DFT results

Formula & Symmetry & Functional & Near-Fermi-level density of states (DOS, window half-width ≈ 0.2 eV) [states/eV per atom] \\
\hline
AuRuTi$_4$ & P4/mmm & AM05 & 0.639 \\